crystal, symmetry, case, theory, remark, result
Ta4WC4, #87, -, MACE-MPA-0 (machine-learned potential), -, E_form -0.55 eV per atom
Re5Al, Cmmm, -, optB88-vdW, -, V/N 14.9 Å3/atom
ordered MoSSe0.5Te0.5, -, "isolated sheet, +0.8% in-plane biaxial strain", r2SCAN+rVV10, doubtful, E_vac − E_CBM 4.46 eV
C4H5NO4S, P-1, +1% biaxial strain in the (100) plane, HSE06+D3(BJ), -, computed lowest direct bandgap 4.915 eV